{"formula": "monoclinic CaIrInGa", "sg": "C2/m, no. 12", "xc": "r2SCAN", "formation energy per atom [eV atom⁻¹]": -0.61}
{"formula": "cubic Ta2Ru6C", "sg": "Fm-3m, no. 225", "xc": "r2SCAN", "formation energy per atom [eV atom⁻¹]": -0.32}